The (110) surface of MgZr [P4/nmm] (10.8 Å film) was studied in r2SCAN+SOC, where its N(E) within ~0.2 eV of EF equals 1.042 states/eV per atom.
A (112̄0) thin film of CaPtAl₂ (film thickness ~9 Å, plane indexed on the ordered lattice) was studied in HSE06 hybrid DFT, where its N(E) within ~0.2 eV of EF equals 0.380 states/eV per atom.
A (101̄0) slab of hexagonal HfV₂B₆ [P6/mmm, #191] (4.6 Å thick layer) was studied in DFT (PBEsol), where its N(E) within ~0.2 eV of EF equals 0.515 states/eV per atom.
Within HSE06 hybrid DFT, the (001) surface of IrBiO4 [P21/c] (7.3 Å film) is found to have a N(E) within ~0.2 eV of EF of 0.308 states/eV per atom.